According to LAK ΔSCF on r2SCAN geometries, an O atom (neighbours Ga at 1.82 Å (which has 4 O), In at 2.02 Å (4 O), Zn at 2.02 Å (5 O); 2.89 Å from the defect) at interstitial H (charge -1; as H on metal; nearest metals Zn at 1.6 Å, In at 1.8 Å, In at 3.4 Å, In at 3.4 Å and Zn at 3.4 Å) in amorphous InGaZnO$_{4}$ quenched at 3 K/ps (remark: not checked against measurements; a learned potential made the glass; usually not the lowest form at this charge; includes a lasting rearrangement of the glass; without the cell's charged background, about 0.2 eV higher per unit of positive charge) has an O 1s BE shift vs. mean O BE of the defect-free film of -0.60 eV.